{"compound": "monoclinic VAsO4F", "space_group": "C2/c, No. 15", "method": "r²SCAN", "theoretical k-mesh bandgap (can be wider than the actual bandgap, values under 0.1 eV given as 0) [eV]": 0.82}